At the PBEsol ΔSCF on r2SCAN+rVV10 geometries level, a surface Ni atom (bonded to 6 Si, and to Co of the adsorbate; 1.4 Å below the adsorbate-free surface's top heavy atom) beside intact adsorbed CoCp(CO)2 on bare, unpassivated NiSi(010) (space group No. 62, Pnma setting, b shortest) (θ = 0.89 nm⁻²) (remark: its lab check passed, but had no case like this; the thin slab distorts; the surface is metastable, as it has a lower form; partly dissociated, with a bond stretched by over 18%; a bond of the surface opens) shows a Ni 2p3/2 relative binding energy (substrate line set to zero) of -0.27 eV.